First-principles data

Task: estimate the DD-PBE0 result for O interstitial in amorphous In$_2$O$_3$ (at a site where it relaxes in charge state 0 to a peroxide ion, with O–In bonds of 2.17, 2.46 and 2.46 Å on one O and 2.12 and 2.22 Å on the other) (remark: a learned potential made the glass; not checked against measurements, and a related check on crystals missed; a single hole may be bound too weakly; one site in one model; may include the glass's own relaxation; includes a lasting rearrangement of the glass).
Answer: effective correlation energy U -0.55 eV

Task: estimate the DFT (r2SCAN) result for an In atom (bonded to 5 O; 3.48 Å from the defect) at interstitial H (charge -1; as a hydroxyl; nearest metals In at 2.4 Å, In at 2.6 Å, In at 2.8 Å, In at 2.8 Å and In at 3.5 Å) in amorphous InGaO_x (In/Ga = 3/1) (remark: not checked against measurements; a learned potential made the glass; it may ionize in a larger cell; metals trap two of the electrons, and in HSE06 such forms are almost never as stable as charge +1; includes a lasting rearrangement of the glass; without the cell's charged background, about 0.2 eV higher per unit of positive charge; with the core hole its sign may differ).
Answer: initial-state In 1s core-level shift (CLS) from the mean In binding energy in the defect-free film 0.17 eV and defect-induced initial-state shift in the In 1s binding energy of the same atom -0.22 eV

Q: What does r2SCAN+rVV10 give for a C atom (in C10H10LaO3; bonded to H and 2 C; C-C 1.38 to 1.49 Å) of the adsorbed product of the step O-La(C5H5)2* + O3 → O-La(C5H5)(C5H5O3)* (earlier: LaCp3 binds at O-H and loses Cp as CpH) on α-cristobalite SiO$_2$ (101) with silanol number α$_{OH}$ = 4.9 nm⁻² (single silanols) (at a coverage of 0.61/nm²) (remark: the product may have lower forms)?
A: The bonded C–H distance is 1.08 Å and the height z (z = 0 at the top heavy atom of the adsorbate-free surface) is 2.0 Å.

Q: What does r2SCAN+rVV10 give for bulk α (corundum, R-3c) Ga2O3 (remark: not checked against measurements)?
A: The volume per cation is 24.15 Å³ and the energy with respect to the bulk β phase (space group C2/m) is -1.3 meV per cation.